* Cd4 S2 Se1 Te1 (Amm2), -0.8% biaxial strain parallel to (100): r2SCAN longest distance from Se to its first shell of neighbours 2.674 Å, strain normal to the (100) plane 0.795 %
* Ga4 In2 Se1 Te5 (Cm), +1.5% biaxial strain parallel to (010): HSE06+D3 longest distance from Se to its first shell of neighbours 2.664 Å, strain normal to the (010) plane -0.502 %
* Al2 Se3 (Pna2$_1$), uniaxial [100] strain of -0.8%: r2SCAN longest distance from Se to its first shell of neighbours 3.247 Å, mean transverse strain 0.125 %
* S5 Sb6 Se1 (P1), pressurized to 0.5 GPa: r2SCAN+D3(BJ) longest distance from Se to its first shell of neighbours 3.070 Å, change in volume -2.028 %